Computed values

Mo₃Si₅C₈ (P3m1, No. 156), +1.5% isotropic strain within the (0001) plane
functional: DFT (LDA)
average DOS within approximately ±0.4 eV of the Fermi level: 0.411 states/eV per atom
energy relative to the unstrained structure: 6.108 meV per atom
mean in-plane normal stress in the tension-positive convention: 6.801 GPa